Simulation summary

Compound, Space group, Case, observed, Theory, Result
Ag2GeO3(100) slab, "Cmc21, orthorhombic", 9.7 Å film, -, HSE06, surface energy 0.3 J/m²
Ca4Ag2ZnGa, R-3m, "(11-20) surface, 10.3 Å film", -, r2SCAN, mean distance to the nearest neighbour 3.038 Å; distance between the film's outermost nuclei 8.100 Å; shortest distance between two atoms 2.966 Å
Hg3STe2, Cmc21, "(010) surface, 3.8 Å film", -, r2SCAN+D3(BJ), electron affinity 4.1 eV
Nb2PdTe6, -, "Nb-site Sn (Sn_Nb) in a sheet, 1 in 6", -, HSE06, density of states within about 0.4 eV of the Fermi level 0.229 states/eV per atom
Pd3NiBa2P8, "P-4m2, tetragonal", -, -, r2SCAN, density 5.530 g/cm³; mean distance to the nearest neighbour 2.410 Å; lattice constant a 6.727 Å; lattice constant c 5.975 Å; mean distance from Pd to its 4 nearest neighbours 2.375 Å; mean distance from Ni to its 4 nearest neighbours 2.234 Å
NiGaO3, R-3, -, -, PBEsol, bulk modulus 222 GPa
BaCaZnS3, Cmcm, "neutral Ca interstitial, 36-atom cell, from the pure elements", -, r2SCAN+D3(BJ)-ATM, defect formation energy 1.8 eV
Al5Ni2Rh2Ir(110) slab, "P4/mmm, tetragonal", 6.2 Å film, -, PBEsol, work function 4.9 eV
ScAcO3, "Imma, orthorhombic", "neutral O vacancy (V_O) (4-fold site), 30-atom cell, from the pure elements", -, MACE-MPA-0 (machine-learned potential), defect formation energy 6.7 eV
YLa2Mg, "I-4m2, tetragonal", -, -, vdW-DF-cx, density of states within about 0.2 eV of the Fermi level 1.497 states/eV per atom; mean Fermi velocity 2.599 10⁵ m/s
Zn2HgCdTe4, "Amm2, orthorhombic", "neutral Te interstitial (Te_i), 32-atom cell", -, HSE06, calculated widest gap near the Fermi level 0.679 eV; calculated gap between filled and empty levels 0.679 eV
HfLi2F6, "P-31m, trigonal", "neutral F vacancy (V_F), 27-atom cell, from the pure elements", -, r2SCAN, defect formation energy 7.1 eV
Sc5Zr3Mg6, "Amm2, orthorhombic", -, -, SOGGA11, density of states within about 0.4 eV of the Fermi level 0.913 states/eV per atom
Sn2Mn3Se2, "R-3m, rhombohedral", -, -, PBEsol+DMFT, largest lasting moment of a d shell in the paramagnet 2.231 μB; largest instantaneous moment of a d shell 2.770 μB
CdY2Ge2, "P4/mbm, tetragonal", "Cd-site Zn (Zn_Cd), 1 in 6", -, r2SCAN+SOC, substitution energy 0.2 eV
LaZr2Ga2, I4/mmm, "neutral La interstitial, 25-atom cell", -, N12, density of states within about 0.4 eV of the Fermi level 0.990 states/eV per atom
Ge2Sb4STe7, Cm, "neutral Sb vacancy (site 2 of 4), 42-atom cell", -, HSE06, calculated gap between filled and empty levels 0.000 eV
Co5WTi3Ta3, "Imm2, orthorhombic", -, -, EAM (force field), shear modulus (Hill average) 37.23 GPa; Young's modulus (Hill average) 103.3 GPa; highest zone-centre vibration of the computed cell 286.4 cm⁻¹; energy of mixing from Ti6WCo5 and Ta6WCo5 in the Immm structure 54.73 meV/atom; Poisson's ratio (Hill average) 0.388; longitudinal speed of sound in a polycrystal 4.304 km/s
Al9Hf2Sc, "P4/mmm, tetragonal", "Al-site Ga (Ga_Al) (site 4 of 4), 1 in 36", -, PBEsol, substitution energy -0.1 eV
c-In2O3, -, -, formation enthalpy -930.9 kJ/mol (298 K), SevenNet-l3i5 (machine-learned potential), energy of formation -1.6 eV per atom
C14 Os2Sm(10-10) slab, -, 4.6 Å film, -, PBEsol, net moment 1.8 μB per atom
PtGaSi, P4/nmm, -, -, r2SCAN, density of states within about 0.4 eV of the Fermi level 0.315 states/eV per atom
VK3O8, "I-42m, tetragonal", "vanadium-site W (W_V), 1 in 4", -, PBEsol, net spin moment of the cell 1 μB; largest spin moment on one atom 0.272 μB
InSrP(100) slab, "Pnma, orthorhombic", 3.7 Å film, -, PBEsol, electron affinity 3.2 eV